With transition-state theory on r2SCAN+rVV10, we obtain for the reaction Hf-O-H* + ZnEt2 → Hf-O-ZnEt* + C2H6 (next cycle's ligand exchange; following O-H* + HfCl4 → O-HfCl3* + HCl and then O-HfCl3* + H2O → O-HfCl2(OH)* + HCl and then O-HfCl2(OH)* + H2O → O-HfCl(OH)2* + HCl and then O-HfCl(OH)2* + H2O → O-Hf(OH)3* + HCl; the grafted Hf is bonded to one O and one OH of the surface) on α-cristobalite SiO2(101) surface with a single-silanol density of 4.9 nm⁻² (1.63 nm² cell) (remark: this method missed its lab check on barriers) a log10(rate/s⁻¹) per free site from the gas at 1 Torr, 100 °C of 1.1, a log10(rate/s⁻¹) per free site from the gas at 1 Torr, 200 °C of 1.0, a log10(rate/s⁻¹) per free site from the gas at 1 Torr, 300 °C of 1.0, a log10(rate/s⁻¹) per free site from the gas at 1 Torr, 400 °C of 0.9, a base-10 logarithm of the rate constant (s⁻¹) at 100 °C, with the adsorbed state as the initial state of 4.1 and a base-10 logarithm of the rate constant (s⁻¹) at 200 °C, with the adsorbed state as the initial state of 6.0.